Computed values

HfScAu$_8$Zn$_2$ (space group P$\bar{1}$, #2), under 3 GPa pressure by HSE06 => electronic density of states near the Fermi level (within about 0.4 eV) 0.278 states/eV per atom
NiCu$_4$ (space group I4/m, #87) by mBEEF => electronic density of states near the Fermi level (within about 0.4 eV) 0.478 states/eV per atom
In3Al2SbTe6 (space group C2/m) by HSE12s => electronic density of states near the Fermi level (within about 0.4 eV) 0.192 states/eV per atom
SrNbO$_3$ (space group R$\bar{3}$c, #167) by r2SCAN => electronic density of states near the Fermi level (within about 0.4 eV) 0.258 states/eV per atom
Sr$_2$NiZnN (space group P4/mmm, #123) by AM05 => electronic density of states near the Fermi level (within about 0.4 eV) 0.689 states/eV per atom
ZrNb$_2$WS$_8$ (space group P3m1, #156) by vdW-DF-cx => electronic density of states near the Fermi level (within about 0.4 eV) 0.456 states/eV per atom
CuRh2ScB (space group #123) by r2SCAN => electronic density of states near the Fermi level (within about 0.4 eV) 0.335 states/eV per atom, Γ-point frequency of the computational cell's topmost phonon branch 695.9 cm-1
Cr$_3$WSb$_8$ (space group P422, #89), biaxially strained by -1.2% in the (110) plane by optB88-vdW => electronic density of states near the Fermi level (within about 0.4 eV) 0.631 states/eV per atom, spin polarization P close to the Fermi level 16.03 %, largest on-site spin moment 3.225 Bohr magnetons
NbPt$_4$ (space group I4/m, #87) by PBEsol => electronic density of states near the Fermi level (within about 0.4 eV) 0.994 states/eV per atom, Γ-point frequency of the computational cell's topmost phonon branch 203.6 cm-1
Mg$_2$Y$_3$In (space group P$\bar{3}$m1, #164) by PBEsol => electronic density of states near the Fermi level (within about 0.4 eV) 0.867 states/eV per atom, Hill-averaged shear modulus G$_H$ 29.39 GPa, Young's modulus (Voigt–Reuss–Hill average) 74.13 GPa, elastic modulus C$_{11}$ 108.9 GPa, elastic modulus C$_{12}$ 31.22 GPa, elastic modulus C$_{13}$ 16.33 GPa
Ti$_5$S$_2$Se$_6$Te$_2$ (space group P3m1, #156), biaxially strained by +1% in the (0001) plane by rVV10 => electronic density of states near the Fermi level (within about 0.4 eV) 0.498 states/eV per atom, strain energy 1.735 meV per atom, mean in-plane stress (negative in compression) 1.149 GPa
ScTiFe2Re2 (space group Imm2) by r2SCAN+rVV10 (remark: doubtful) => electronic density of states near the Fermi level (within about 0.4 eV) 0.665 states/eV per atom, spin polarization P close to the Fermi level 17.88 %, largest on-site spin moment 2.499 Bohr magnetons
Ga$_5$AlN$_4$Sb$_2$ (space group P3m1, #156) by LDA (remark: doubtful) => electronic density of states near the Fermi level (within about 0.4 eV) 0.226 states/eV per atom
Si$_4$As$_7$N (space group R3, #146) by PBEsol => electronic density of states near the Fermi level (within about 0.4 eV) 0.206 states/eV per atom
Mg4Mn4Si3Ge (space group I4mm), +0.5% uniaxial strain along [110] by rev-vdW-DF2 (remark: not the ground state; doubtful: the result may owe much to the strain of another method's geometry) => electronic density of states near the Fermi level (within about 0.4 eV) 0.604 states/eV per atom, spin polarization P close to the Fermi level -18.22 %, largest on-site spin moment 2.098 Bohr magnetons
BaCuO$_2$ (space group Cmmm, #65) by HSE06 => electronic density of states near the Fermi level (within about 0.4 eV) 0.149 states/eV per atom